HfO$_{2}$ with a largely disordered SrTa overlayer, with 2 interfacial O atoms per nm² by r2SCAN (remark: a learned potential made the glass; this method failed its lab check) -> Φ$_{m}$,eff 3.286 eV
HfO$_{2}$ with a crystalline Ag$_{3}$Nb overlayer, with 4.5 interfacial O atoms per nm² by r2SCAN (remark: a learned potential made the glass; this method failed its lab check) -> Φ$_{m}$,eff 4.571 eV
HfO$_{2}$ with a crystalline Pt$_{3}$Ti overlayer, with 7 interfacial O atoms per nm² by r2SCAN (remark: a learned potential made the glass; this method failed its lab check) -> Φ$_{m}$,eff 5.182 eV
Al$_{2}$O$_{3}$ with a Re$_{3}$W overlayer by r2SCAN (remark: a learned potential made the glass; this method failed a lab check: effective work function on HfO₂) -> Φ$_{m}$,eff 4.148 eV
HfSiO$_{4}$ with a Zr$_{3}$Mn overlayer by r2SCAN (remark: a learned potential made the glass; this method failed a lab check: effective work function on HfO₂) -> Φ$_{m}$,eff 3.807 eV
ZrO$_{2}$ with a La$_{3}$Mo overlayer by r2SCAN (remark: a learned potential made the glass; this method failed a lab check: effective work function on HfO₂) -> Φ$_{m}$,eff 3.515 eV
HfO$_{2}$ with a largely disordered HfNi overlayer by r2SCAN (remark: a learned potential made the glass; this method failed its lab check) -> Φ$_{m}$,eff 3.603 eV
Al$_{2}$O$_{3}$ with a largely disordered Mo$_{3}$Y overlayer, with 4.5 interfacial O atoms per nm² by r2SCAN (remark: a learned potential made the glass; this method failed its lab check) -> Φ$_{m}$,eff 3.517 eV
crystalline Ni on amorphous Al2O3 by r2SCAN (remark: a learned potential made the glass; this method failed its lab check) -> Φ$_{m}$,eff 4.856 eV
ZrO$_{2}$ with a Ni$_{3}$Zr overlayer by r2SCAN (remark: a learned potential made the glass; this method failed a lab check: effective work function on HfO₂) -> Φ$_{m}$,eff 3.995 eV
Al$_{2}$O$_{3}$ with a crystalline Nb overlayer, with 7 interfacial O atoms per nm² by r2SCAN (remark: a learned potential made the glass; this method failed its lab check) -> Φ$_{m}$,eff 4.355 eV
ZrO$_{2}$ with a largely disordered IrSc overlayer, with 4.5 interfacial O atoms per nm² by r2SCAN (remark: a learned potential made the glass; this method failed its lab check) -> Φ$_{m}$,eff 3.606 eV
HfO$_{2}$ with a crystalline Mo$_{3}$Pt overlayer, with 7 interfacial O atoms per nm² by r2SCAN (remark: a learned potential made the glass; this method failed its lab check) -> Φ$_{m}$,eff 4.853 eV
Al$_{2}$O$_{3}$ with a largely disordered HfRu overlayer, with 7 interfacial O atoms per nm² by r2SCAN (remark: a learned potential made the glass; this method failed its lab check) -> Φ$_{m}$,eff 3.919 eV
HfO$_{2}$ with a Ga overlayer by r2SCAN (remark: a learned potential made the glass; this method failed a lab check: effective work function on HfO₂) -> Φ$_{m}$,eff 3.892 eV
ZrO$_{2}$ with a CaIr overlayer by r2SCAN (remark: a learned potential made the glass; this method failed a lab check: effective work function on HfO₂) -> Φ$_{m}$,eff 3.595 eV
HfO$_{2}$ with a crystalline HfMoC$_{2}$ overlayer, with 2 interfacial O atoms per nm² by r2SCAN (remark: a learned potential made the glass; this method failed its lab check) -> Φ$_{m}$,eff 3.776 eV
Al$_{2}$O$_{3}$ with a HfMo overlayer by r2SCAN (remark: a learned potential made the glass; this method failed a lab check: effective work function on HfO₂) -> Φ$_{m}$,eff 3.771 eV
crystalline VAlN2 on amorphous ZrO2 with 2 O/nm² between them by r2SCAN (remark: a learned potential made the glass; this method failed its lab check) -> Φ$_{m}$,eff 4.079 eV
HfO$_{2}$ with a largely disordered TaTl overlayer, with 7 interfacial O atoms per nm² by r2SCAN (remark: a learned potential made the glass; this method failed its lab check) -> Φ$_{m}$,eff 4.331 eV
HfO$_{2}$ with a Cr$_{3}$Mg overlayer by r2SCAN (remark: a learned potential made the glass; this method failed a lab check: effective work function on HfO₂) -> Φ$_{m}$,eff 3.267 eV
largely disordered BaW on amorphous ZrO2 with 4.5 O/nm² between them by r2SCAN (remark: a learned potential made the glass; this method failed its lab check) -> Φ$_{m}$,eff 3.292 eV
largely disordered PbTi on amorphous ZrO2 with 7 O/nm² between them by r2SCAN (remark: a learned potential made the glass; this method failed its lab check) -> Φ$_{m}$,eff 3.993 eV
ZrO$_{2}$ with a Ni$_{3}$Sc overlayer by r2SCAN (remark: a learned potential made the glass; this method failed a lab check: effective work function on HfO₂) -> Φ$_{m}$,eff 3.953 eV
HfO$_{2}$ with a W$_{3}$Zr overlayer by r2SCAN (remark: a learned potential made the glass; this method failed a lab check: effective work function on HfO₂) -> Φ$_{m}$,eff 3.702 eV
crystalline HfTiN2 on amorphous HfO2 with 7 O/nm² between them by r2SCAN (remark: a learned potential made the glass; this method failed its lab check) -> Φ$_{m}$,eff 4.915 eV
HfO$_{2}$ with a crystalline V$_{3}$AlN$_{4}$ overlayer, with 4.5 interfacial O atoms per nm² by r2SCAN (remark: a learned potential made the glass; this method failed its lab check) -> Φ$_{m}$,eff 5.260 eV
Al$_{2}$O$_{3}$ with a CuSc overlayer by r2SCAN (remark: a learned potential made the glass; this method failed a lab check: effective work function on HfO₂) -> Φ$_{m}$,eff 3.402 eV
HfO$_{2}$ with a crystalline ScTaN$_{2}$ overlayer, with 4.5 interfacial O atoms per nm² by r2SCAN (remark: a learned potential made the glass; this method failed its lab check) -> Φ$_{m}$,eff 4.250 eV
ZrO$_{2}$ with a crystalline Pd$_{3}$Al overlayer, with 7 interfacial O atoms per nm² by r2SCAN (remark: a learned potential made the glass; this method failed its lab check) -> Φ$_{m}$,eff 5.442 eV
HfO$_{2}$ with a crystalline Al$_{3}$Ta overlayer, with 4.5 interfacial O atoms per nm² by r2SCAN (remark: a learned potential made the glass; this method failed its lab check) -> Φ$_{m}$,eff 3.687 eV
HfSiO$_{4}$ with a crystalline AuRu overlayer, with 7 interfacial O atoms per nm² by r2SCAN (remark: a learned potential made the glass; this method failed its lab check) -> Φ$_{m}$,eff 6.334 eV